Formula, Symmetry, Case, Theory, Remark, Result
monoclinic hafnium(IV) oxide, P21/c, "W incorporated on the Hf sublattice neighboring Y incorporated on the Hf sublattice, global-minimum configuration found for each charge state", hybrid DFT (HSE06), not checked against measurements, "change in defect formation energy at -1.5% volumetric strain under hydrostatic deformation, charge state +1, Fermi level at the VBM 9 meV; change in defect formation energy at +1.5% volumetric strain under hydrostatic deformation, charge state +1, Fermi level at the VBM -40 meV; change in defect formation energy at -2% biaxial strain in the (001) plane for charge state +1, with the Fermi level at the VBM -85 meV; change in defect formation energy at +2% biaxial strain in the (001) plane for charge state +1, with the Fermi level at the VBM -64 meV; strain-induced shift in formation energy for charge state q = +1 with EF at the valence band maximum, uniaxial stress along [100], ε = -1% -24 meV; strain-induced shift in formation energy for charge state q = +1 with EF at the valence band maximum, uniaxial stress along [100], ε = +1% 17 meV"
B-Nb2O5, C2/c, interstitial W, DFT (r2SCAN), -, QTAIM charge of the W atom with the defect in the +2 charge state 2.24 e; QTAIM charge of the W atom with the defect in the 0 charge state 1.81 e